First-principles data

Zr5HfCN5 in P3m1, No. 156, -1.5% uniaxial strain parallel to [1-100]
functional: DFT-PBEsol
electronic density of states near the Fermi level (within about 0.4 eV): 0.294 states/eV per atom
strain energy per atom: 3.188 meV atom⁻¹
uniaxial tensile stress (negative in compression): -5.532 GPa

RuCo intermetallic in R-3m, No. 166
functional: DFT-r2SCAN
electronic density of states near the Fermi level (within about 0.4 eV): 1.068 states/eV per atom
maximum site-projected spin moment: 1.994 μB